Calculated properties

ZrIrIn5 [P4/mmm] | r2SCAN+SOC | DOS within ~0.4 eV of E<sub>F</sub> 0.404 states/eV per atom